With rev-vdW-DF2, we obtain for Te6 Zr5 (P-3m1) a D(E) averaged from about 0.4 eV below to about 0.4 eV above EF of 0.621 states/eV per atom.
Calculations on a neutral In vacancy (8-fold site) in Y3In4 (R-3) (28-atom cell) with r2SCAN yield a D(E) averaged from about 0.4 eV below to about 0.4 eV above EF of 0.635 states/eV per atom.
Calculations on Ag3 Au7 (P-1) with HISS yield a D(E) averaged from about 0.4 eV below to about 0.4 eV above EF of 0.205 states/eV per atom.
With r2SCAN, we obtain for Ga_Si in Rh2 Si1 (Pnma) (1 in 8) a D(E) averaged from about 0.4 eV below to about 0.4 eV above EF of 0.640 states/eV per atom.
Calculations on Cd_Zn in Cu4 Zn3 (R-3) (1 in 12) with HSE06 yield a D(E) averaged from about 0.4 eV below to about 0.4 eV above EF of 0.227 states/eV per atom.
With r2SCAN+SOC, we obtain for Sc5 Se4 (I4/m) a D(E) averaged from about 0.4 eV below to about 0.4 eV above EF of 0.807 states/eV per atom.
Calculations on C2 Ge5 Si6 Sn1 (P1) with MS1 yield a D(E) averaged from about 0.4 eV below to about 0.4 eV above EF of 0.082 states/eV per atom.
With r2SCAN+D3(BJ), we obtain for neutral Bᵢ in laitakarite (Bi₄Se₂S) (28-atom cell) a D(E) averaged from about 0.4 eV below to about 0.4 eV above EF of 0.270 states/eV per atom.
Calculations on Ir6Te3S (R3) with PBEsol yield a D(E) averaged from about 0.4 eV below to about 0.4 eV above EF of 0.780 states/eV per atom.
Calculations on neutral V_Au (8-fold site) in Ag1 Al1 Au4 Zn2 (R-3m) (32-atom cell) with HISS yield a D(E) averaged from about 0.4 eV below to about 0.4 eV above EF of 0.230 states/eV per atom.
With HSE06, we obtain for C3 Ti3 V1 (Cmcm) a D(E) averaged from about 0.4 eV below to about 0.4 eV above EF of 0.328 states/eV per atom.
With r2SCAN+D3(BJ)-ATM, we obtain for neutral Hᵢ in C3 Hf4 Sb1 (P6₃/mmc) (48-atom cell) (remark: doubtful) a D(E) averaged from about 0.4 eV below to about 0.4 eV above EF of 0.310 states/eV per atom.
With LAK, we obtain for Ga_Sn in In1 Sb1 Sn1 (P3m1) (16.7% Ga) a D(E) averaged from about 0.4 eV below to about 0.4 eV above EF of 0.353 states/eV per atom.
Calculations on Ta substituting for Nb in Nb2O3 (C2/c) (12.5% Ta) with TASK yield a D(E) averaged from about 0.4 eV below to about 0.4 eV above EF of 0.220 states/eV per atom.
With HSE06+D3(BJ), we obtain for Pt1 Se3 Te1 Ti1 (P3m1) a D(E) averaged from about 0.4 eV below to about 0.4 eV above EF of 0.270 states/eV per atom.
With r2SCAN, we obtain for neutral V_Mg in Ca5 Mg1 (P-62m) (36-atom cell) a D(E) averaged from about 0.4 eV below to about 0.4 eV above EF of 1.068 states/eV per atom.
With AM05, we obtain for Mn_Co (6-fold site) in Al5 Co2 (P6₃/mmc) (1 in 8) a D(E) averaged from about 0.4 eV below to about 0.4 eV above EF of 0.404 states/eV per atom, a degree of spin polarisation around EF of -9.34 %, a total magnetization of the cell of 1.256 μB and a largest local spin magnetic moment μ_spin of 0.943 μB.
Calculations on Fe1 Si3 Zr3 (C2/m) with HSE06 yield a D(E) averaged from about 0.4 eV below to about 0.4 eV above EF of 0.312 states/eV per atom.
With r2SCAN, we obtain for MoIr5 (Amm2) a D(E) averaged from about 0.4 eV below to about 0.4 eV above EF of 0.782 states/eV per atom.
With r2SCAN, we obtain for Hf3Ti3CoSb2 (P-62m) a D(E) averaged from about 0.4 eV below to about 0.4 eV above EF of 0.775 states/eV per atom, a shear modulus (VRH average) of 71.78 GPa, a modulus of elasticity (Hill average) of 181.9 GPa, a stiffness matrix element C11 of 233.5 GPa, a stiffness matrix element C12 of 104.1 GPa and a stiffness matrix element C13 of 76.02 GPa.
Calculations on Au1 Pd2 Se3 (P-3m1) with PBEsol yield a D(E) averaged from about 0.4 eV below to about 0.4 eV above EF of 0.368 states/eV per atom.
Calculations on Re1 Se4 W1 (Pmmn) with rVV10 yield a D(E) averaged from about 0.4 eV below to about 0.4 eV above EF of 0.392 states/eV per atom, a shear modulus (VRH average) of 28.16 GPa, a modulus of elasticity (Hill average) of 70.42 GPa and a ν (Hill average) of 0.250.
Calculations on Co2 Hf1 Ir2 Ti1 Zn2 (P-4m2) with optB88-vdW (remark: doubtful: the average over energy may be far from the value at the Fermi level itself, and can even change the other way) yield a D(E) averaged from about 0.4 eV below to about 0.4 eV above EF of 0.388 states/eV per atom.
Calculations on neutral Hᵢ in Hf1 N5 Ti3 Zr1 (R3m) (40-atom cell) with r2SCAN+D3(BJ)-ATM+SOC yield a D(E) averaged from about 0.4 eV below to about 0.4 eV above EF of 0.365 states/eV per atom.